Calculated properties

Calculations on AuSbTe₂ (Cmmm, orthorhombic) with r²SCAN yield an E_f of 0.00 eV atom⁻¹.